Calculated properties

According to rev-vdW-DF2, CpZr(NMe₂)₃ on bare Al(111) (molecular adsorbate, areal density 0.91 nm⁻²) (remark: partly dissociated, with a bond stretched by over 18%) has a d_min(N_ads-Al_surf) of 1.98 Å.